DFT results

r2SCAN run on a Si vacancy near the interface of SiO2 on the polar faces of 4H-SiC (model 3), 0.6 Å into the 4H-SiC from interface 1, the Si face, (0001), of 4H-SiC against SiO2, at a site bonded to 3 C + 1 O, Fermi level at the VBM of 4H-SiC, against Si (remark: one site in one model; the defect moves or rebonds away from this site; includes a wider rearrangement of the stack; not checked against measurements) finished: E_form(q = 0) = 7.11 eV
RPBE//rev-vdW-DF2 run on cleavage of hydrogen from surface-bound CH₃C(CH₃)NC(CH₃)NCH(CH₂)CH₂, with CH₃C(CH₂)NC(CH₃)NCH(CH₂)CH₂ and H both staying adsorbed, on NiAl(100) terminated by aluminum (remark: not checked against measurements) finished: reaction energy E_rxn, non-interacting separate adsorbates = -0.17 eV